{"formula": "O6Pb2SnTi", "sg": "R3m, No. 160", "xc": "SevenNet-l3i5 (machine-learned potential)", "volume [Å³ per atom]": 13.5}
{"formula": "S8Zr5", "sg": "R-3m, No. 166", "xc": "GFN1-xTB (tight binding)", "remark": "doubtful: it relaxed to a cell whose proportions differ from the given one's by over 8%", "density of states within about 0.4 eV of the Fermi level [states/eV per atom]": 2.390, "shear modulus (Hill average) [GPa]": 21.00, "Young's modulus (Hill average) [GPa]": 54.37, "elastic constant C11 [GPa]": 84.05, "elastic constant C12 [GPa]": 32.39, "elastic constant C13 [GPa]": 31.57}
{"formula": "BaYbCu2Se2F2", "sg": "P4mm", "case": "on the lattice of BaEuCu2Se2F2", "xc": "DFT-HSE06", "reflectance at 589 nm [%]": 20.44, "refractive index at 589 nm": 2.650, "extinction coefficient at 589 nm": 0.000, "refractive index at 193 nm": 2.174, "extinction coefficient at 193 nm": 1.229}
{"formula": "GeSc2Se4", "sg": "P-1, No. 2", "xc": "DFT-r2SCAN", "energy of formation [eV per atom]": -1.40}